{"compound": "molybdenum (Mo)", "space_group": "Im-3m, No. 229", "system": "Ni in solid solution", "method": "PBEsol on r2SCAN geometries", "remark": "the same calculation in r2SCAN missed its lab check on differences between solutes", "activation energy for vacancy-mediated diffusion at equilibrium, referenced to the most stable site [eV]": 3.81}
{"compound": "copper (Cu)", "space_group": "Fm-3m, No. 225", "system": "Hf in solid solution", "method": "PBEsol on r2SCAN geometries", "remark": "the same calculation in r2SCAN missed its lab check on differences between solutes", "activation energy for vacancy-mediated diffusion at equilibrium, referenced to the most stable site [eV]": 1.71}
{"compound": "Nb", "space_group": "Im-3m", "system": "dissolved Ru", "method": "PBEsol on r2SCAN geometries", "remark": "the same calculation in r2SCAN missed its lab check on differences between solutes", "activation energy for vacancy-mediated diffusion at equilibrium, referenced to the most stable site [eV]": 4.39}
{"compound": "zirconium (Zr)", "space_group": "P63/mmc, No. 194", "system": "Mo in solid solution", "method": "optB86b-vdW on r2SCAN geometries", "remark": "the same calculation in r2SCAN missed its lab check on differences between solutes; this route is in doubt", "activation energy for vacancy-mediated diffusion at equilibrium, referenced to the most stable site [eV]": 2.59}
{"compound": "Ta", "space_group": "Im-3m", "system": "dissolved Ti", "method": "PBEsol on r2SCAN geometries", "remark": "the same calculation in r2SCAN missed its lab check on differences between solutes", "activation energy for vacancy-mediated diffusion at equilibrium, referenced to the most stable site [eV]": 3.93}
{"compound": "rhodium (Rh)", "space_group": "Fm-3m, No. 225", "system": "Ru in solid solution", "method": "PBEsol on r2SCAN geometries", "remark": "the same calculation in r2SCAN missed its lab check on differences between solutes", "activation energy for vacancy-mediated diffusion at equilibrium, referenced to the most stable site [eV]": 4.55}
{"compound": "iridium (Ir)", "space_group": "Fm-3m, No. 225", "system": "Ru in solid solution", "method": "DFT-r2SCAN", "remark": "this method missed its lab check on differences between solutes", "activation energy for vacancy-mediated diffusion at equilibrium, referenced to the most stable site [eV]": 4.38}
{"compound": "Ti", "space_group": "P63/mmc", "system": "dissolved W", "method": "RPBE on r2SCAN geometries", "remark": "the same calculation in r2SCAN missed its lab check on differences between solutes; this route is in doubt", "activation energy for vacancy-mediated diffusion at equilibrium, referenced to the most stable site [eV]": 2.58}
{"compound": "Os", "space_group": "P63/mmc", "system": "dissolved W", "method": "DFT-r2SCAN", "remark": "this method missed its lab check on differences between solutes", "activation energy for vacancy-mediated diffusion at equilibrium, referenced to the most stable site [eV]": 6.50}
{"compound": "ruthenium (Ru)", "space_group": "P63/mmc, No. 194", "system": "Hf in solid solution", "method": "PBEsol on r2SCAN geometries", "remark": "the same calculation in r2SCAN missed its lab check on differences between solutes", "activation energy for vacancy-mediated diffusion at equilibrium, referenced to the most stable site [eV]": 5.02}
{"compound": "tungsten (W)", "space_group": "Im-3m, No. 229", "system": "Li in solid solution", "method": "RPBE on r2SCAN geometries", "remark": "the same calculation in r2SCAN missed its lab check on differences between solutes", "activation energy for vacancy-mediated diffusion at equilibrium, referenced to the most stable site [eV]": 4.90}
{"compound": "rhenium (Re)", "space_group": "P63/mmc, No. 194", "system": "Ru in solid solution", "method": "PBEsol on r2SCAN geometries", "remark": "the same calculation in r2SCAN missed its lab check on differences between solutes", "activation energy for vacancy-mediated diffusion at equilibrium, referenced to the most stable site [eV]": 5.47}